formula & system & functional & remark & intensity-weighted harmonic frequency ΣI_iω_i/ΣI_i [cm^-1] \\
\hline
α-cristobalite SiO$_2$(101) with a single-silanol density of 4.9 nm⁻² & band of the Mo-O stretch of OH bonded to Mo (mixed with the torsion of OH bonded to Mo; 2 modes per cell) at the reacting site after the step O-MoOCl3* + H2O → O-MoOCl2(OH)* + HCl (earlier: MoOCl4 binds at O-H and loses Cl as HCl), 1.6 nm² cell & r²SCAN+rVV10 & such values missed their lab check in r2SCAN+rVV10; the product may have lower forms; less sure, as it couples to atoms that were held & 762 \\